Computed values

Q: What does DFT (LDA) give for the molybdenum tantalum carbide MoTaC<sub>2</sub> (P6<sub>3</sub>/mmc) (lattice fixed to that of MoVC<sub>2</sub>)?
A: The D(E) averaged from about 0.2 eV below to about 0.2 eV above E<sub>F</sub> is 0.434 states/eV per atom.